DFT results

[HSE] SrBaS2O8 (space group R-3), at 5 GPa: softest optical mode frequency at q = 0 (negative if unstable) = 74.53 1/cm
[HSE] GaNiTa (space group F-43m), +2% biaxial strain in the (001) plane: softest optical mode frequency at q = 0 (negative if unstable) = 187.9 1/cm